Computed values

| crystal | space group | method | result |
|---|---|---|---|
| triclinic MgCdSi₂Sb₃As | P1, no. 1 | GGA-PBEsol | hole effective mass (harmonic mean over directions) 0.134 m_0; polycrystalline shear modulus in the Voigt-Reuss-Hill approximation 22.94 GPa; VRH-averaged elastic modulus E 59.99 GPa; maximum zone-centre phonon frequency ω_max of the modelled cell 352.9 cm⁻¹; mixing energy relative to MgCdSi₂As₄ and MgCdSi₂Sb₄ in the I4̄ structure 9.315 meV atom⁻¹; ν (Hill average) 0.307 |
| orthorhombic Hg₃S₂Se | Imm2, no. 44 | DFT-LDA | bulk modulus B0 62 GPa |